DFT results

Pd33Se4 (Amm2) | r2SCAN+rVV10 | ΔHf: -0.06 eV per atom
CdCu2GeO4 (P2/c) | r²SCAN | mean atomic volume: 12.3 A^3/atom
Nb2Ag2O7 (R3m) | r²SCAN | net magnetization: 0.00 μB per atom
AlRuThH2 (P6_3/mmc) | r²SCAN | net magnetization: 0.00 μB per atom
BaTmCuS3 (Pnma) | r²SCAN | density: 5.49 g/cm³ | ΔE vs. competing phases: 41 meV per atom
NbSe3 (P21/m) | r2SCAN+rVV10 | K0: 45 GPa
CoCu2Sr2O2S2 (I4/mmm) | HSE06 | theoretical minimum direct energy gap: 2.63 eV
WNaO3 (Pnma), (010) face | r²SCAN | specific surface energy: 1.26 J/m²
W17GdS36 (P-6m2) | HSE06 | theoretical Eg: 0.00 eV
Os10Ta3Hf2Sc5 (I4/mmm), (112) face | PBEsol | workfunction: 3.78 eV
ScZn2SbO6 (R3) | r²SCAN | K0: 189 GPa
Cu7Pt12Pd12Ir (Pm-3m) | r²SCAN | theoretical Eg: 0.00 eV
PdBi2 (Pa-3) | r2SCAN+rVV10 | mean energy for a set of vacant lattice sites: 1.53 eV
vanadium disulfide (P31m) | HSE06 | theoretical minimum direct energy gap: 1.13 eV
Ir4BiPb3O14 (R-3m) | r²SCAN | mean atomic volume: 12.4 A^3/atom
Bi2NiBa6 (Amm2), (131) face | r²SCAN | specific surface energy: 0.33 J/m²